DFT results

monoclinic Au₄Cr (C2/m) was studied in PBEsol+DMFT, where its computed VBM–CBM gap equals 0.0 eV.
Within DFT-r2SCAN, tetragonal CdPbSb₄Sn₂ (I-4) (biaxial ε∥ = +1.6%, (001) plane) is found to have a cell length a of 6.926 angstrom, a lattice parameter c of 12.74 angstrom, a volumetric mass density of 5.672 g/cm³, an average distance from each atom to its closest neighbor of 2.884 angstrom, a shortest bond length from Cd to its first coordination sphere of 2.891 angstrom and a longest Cd bond length in the first coordination shell of 2.891 angstrom.
Within DD-r2SCANH, RbLiSnCl6 (P312) (-0.8% biaxial strain in the (0001) plane) is found to have a computed VBM–CBM gap of 6.7 eV.
Within DFT-r2SCAN, triclinic InSScSe₃Zn (P1) is found to have an E_f of -1.1 eV atom⁻¹.
Within DFT (LDA), orthorhombic ISbZn (Cmcm) is found to have an electron effective mass m* of 0.13 m0.
B2 RuTi (Pm-3m) (ε_[111] = -4.5%, uniaxial) was studied in WC, where its density of states within about 0.2 eV of the Fermi energy equals 0.258 states/eV per atom and its ⟨vF⟩ equals 7.216 10⁵ m/s.
Mg2Zn4TeSSe4 (C2/m) was studied in DFT-PBEsol (remark: without LO-TO splitting), where its highest-frequency Γ mode without LO–TO splitting equals 315 1/cm.
Within DFT (LDA), tetragonal Ag₃Ba₂LiY₂ (I4mm) (uniaxially strained by -1.5% along [001], zero transverse strain) is found to have a density of states within about 0.2 eV of the Fermi energy of 0.814 states/eV per atom, a strain energy of 1.198 meV/atom and a stress along the uniaxial loading direction (positive for tension) of -1.090 GPa.